PET-OMat-S+D3(BJ) (machine-learned potential) run on MoSeTe (P6_3mc) finished: mean atomic volume = 21.8 Å3/atom
MACE-MPA-0 (machine-learned potential) run on Ni2GeSi (Pmn21) finished: mean atomic volume = 12.8 Å3/atom